Relaxed structures from a DFT study of the gas-phase ligand exchange Ni(CH2CHCH2)Cp + Al(C2H5)3 → Ni(C2H5)Cp + Al(CH2CHCH2)(C2H5)2

They can include metastable forms and fragments. Learned potentials proposed many of the starting structures.

The reactants' complex (1 Al, 14 C, 25 H and 1 Ni atoms, singlet), relaxed in ωB97X-D3(BJ):
41
pbc="F F F"
Ni 1.175 -1.105 0.921
C 0.159 -2.749 1.382
H 0.932 -3.394 1.814
H -0.494 -3.216 0.64
C -0.306 -1.626 2.1
H -1.281 -1.191 1.87
C 0.652 -0.884 2.824
H 1.458 -1.402 3.355
H 0.386 0.105 3.207
C 2.36 -1.668 -0.698
H 2.301 -2.633 -1.201
C 1.643 -0.486 -1.092
H 1.012 -0.397 -1.975
C 1.993 0.545 -0.185
H 1.658 1.58 -0.215
C 2.941 0.002 0.752
H 3.397 0.555 1.572
C 3.223 -1.34 0.386
H 3.916 -2.015 0.886
Al -0.9 0.534 -0.439
C -1.977 -1.059 -0.901
H -2.271 -1.666 -0.028
H -2.928 -0.615 -1.262
C -1.411 -1.964 -2.003
H -2.121 -2.745 -2.329
H -0.494 -2.48 -1.67
H -1.14 -1.385 -2.902
C -0.564 1.701 -2.006
H -0.495 1.096 -2.929
H 0.38 2.272 -1.958
C -1.743 2.683 -2.138
H -1.802 3.363 -1.272
H -1.68 3.316 -3.041
H -2.712 2.154 -2.19
C -1.288 1.575 1.197
H -2.251 2.065 0.945
H -1.517 0.962 2.085
C -0.264 2.66 1.556
H -0.617 3.344 2.349
H 0.683 2.218 1.91
H -0.015 3.286 0.682

An intermediate (1 Al, 14 C, 25 H and 1 Ni atoms, singlet), relaxed in ωB97X-D3(BJ):
41
pbc="F F F"
Ni -1.382 -0.205 0.838
C 0.894 1.775 1.241
H 0.771 2.766 0.777
H 1.783 1.764 1.887
C -0.317 1.342 1.954
H -0.171 0.786 2.888
C -1.621 1.672 1.612
H -1.802 2.4 0.816
H -2.428 1.536 2.335
C -2.092 -1.338 2.48
H -2.061 -0.985 3.512
C -3.225 -1.218 1.595
H -4.163 -0.712 1.823
C -2.848 -1.757 0.367
H -3.443 -1.769 -0.546
C -1.488 -2.255 0.492
H -0.924 -2.75 -0.297
C -1.073 -2.087 1.832
H -0.113 -2.379 2.253
Al 1.079 0.408 -0.217
C 1.855 -1.318 0.361
H 1.353 -2.192 -0.087
H 1.725 -1.426 1.453
C 3.355 -1.359 0.022
H 3.897 -0.504 0.464
H 3.854 -2.275 0.387
H 3.526 -1.307 -1.066
C 1.978 1.144 -1.823
H 3.008 1.353 -1.47
H 2.104 0.364 -2.596
C 1.405 2.417 -2.456
H 0.428 2.232 -2.936
H 2.058 2.846 -3.236
H 1.243 3.21 -1.705
C -1.107 0.45 -1.016
H -0.56 1.401 -1.181
H -2.147 0.81 -1.057
C -0.877 -0.515 -2.189
H 0.062 -1.086 -2.112
H -1.688 -1.256 -2.244
H -0.847 0.018 -3.153

The reactants' complex (1 Al, 14 C, 25 H and 1 Ni atoms, singlet), relaxed in ωB97X-D3(BJ):
41
pbc="F F F"
Ni -0.08 -1.822 -0.837
C -1.664 -1.784 -2.034
H -1.712 -2.813 -2.406
H -1.763 -1 -2.79
C -2.009 -1.504 -0.693
H -2.304 -0.495 -0.395
C -1.601 -2.453 0.272
H -1.649 -3.522 0.034
H -1.65 -2.198 1.332
C 1.818 -1.227 0.022
H 2.053 -0.635 0.905
C 1.638 -2.658 0.009
H 1.643 -3.296 0.892
C 1.545 -3.091 -1.338
H 1.434 -4.119 -1.681
C 1.529 -1.923 -2.153
H 1.434 -1.9 -3.239
C 1.757 -0.775 -1.319
H 1.892 0.246 -1.672
Al 0.146 0.997 0.285
C -0.841 1.72 -1.268
H -0.16 2.413 -1.796
H -1.114 0.96 -2.017
C -2.096 2.484 -0.813
H -2.642 2.96 -1.647
H -1.846 3.286 -0.097
H -2.814 1.823 -0.296
C -0.825 0.495 1.93
H -1.813 0.04 1.747
H -1.058 1.48 2.386
C -0.031 -0.339 2.944
H 0.944 0.124 3.17
H -0.555 -0.465 3.908
H 0.181 -1.351 2.558
C 1.829 1.962 0.674
H 2.352 1.553 1.557
H 2.56 1.924 -0.153
C 1.45 3.43 0.95
H 2.32 4.063 1.198
H 0.956 3.893 0.078
H 0.744 3.516 1.795
